Computed values

| compound | method | remark | per-path rate constant for hopping along the foot of the step at 25 °C [s⁻¹] | per-path rate constant for hopping along the foot of the step at 100 °C [s⁻¹] | per-path rate constant for hopping along the foot of the step at 250 °C [s⁻¹] | per-path rate constant for hopping along the foot of the step at 400 °C [s⁻¹] |
|---|---|---|---|---|---|---|
| single Au atom adsorbed at the B step edge (triangular microfacet) of Hf(0001) | transition-state theory on r²SCAN+rVV10 with PBEsol's prefactor | this method missed its lab check on barriers; the slab's magnetism may be an artefact | 150000 | 3.5e+06 | 1.2e+08 | 8.8e+08 |
| a single Zn adatom at a close-packed step of fcc Co(100) | transition-state theory on r²SCAN+rVV10 with RPBE's prefactor | this method missed its lab check on barriers | 4.3e+06 | 6.4e+07 | 1.4e+09 | 7.7e+09 |
| a single Ru adatom at an A step (with a square microfacet), with W in every third site of its edge, of Ru(0001) | transition-state theory on PBEsol | the same calculation in r2SCAN+rVV10 missed its lab check on barriers; the added element's arrangement is assumed | 4.9e-11 | 2.1e-06 | 0.40 | 340 |